{"compound": "wurtzite AlN", "space_group": "P63mc", "system": "Ge on Al's site next to Ge on Al's site, charge +1, spin 1/2, about Cs symmetry, nucleus: Al with 4 N at 1.87 to 1.89 Å, 3.17 Å from the atom with the most spin, mean of 2 alike", "method": "HSE06", "remark": "this charge is never the stable one; the isotropic part lacks core polarization", "a_iso(²⁷Al) [MHz]": -8.99, "²⁷Al dipolar hyperfine coupling b (A∥ = a_iso + 2b) [MHz]": -0.36}
{"compound": "α-Al2O3", "space_group": "R-3c", "system": "C on O's site next to C on O's site, charge +1, spin 1/2, about C1 symmetry, nucleus: Al with 5 O at 1.84 to 2.02 Å and 1 C at 2.10 Å, 3.0 Å from the atom with the most spin", "method": "HSE06", "remark": "the isotropic part lacks core polarization", "a_iso(²⁷Al) [MHz]": 162, "²⁷Al dipolar hyperfine coupling b (A∥ = a_iso + 2b) [MHz]": 11.3}